YSi2NbO8 (space group I-4), (100)-plane biaxial strain: +1.5%; PBEsol; lattice parameter c 10.76 angstrom; mass density 5.030 g/cm³; mean NN distance 1.743 angstrom; shortest bond length from Si to its first coordination sphere 1.658 angstrom; maximum distance from Si to its first-shell neighbors 1.673 angstrom; lattice strain perpendicular to the (100) planes -1.246 %
ordered W0.25Mo0.75S1.5Se0.5 (space group Cm), at 6 GPa; GFN1-xTB (tight binding); hole effective mass mh* harmonically averaged over directions 0.679 m₀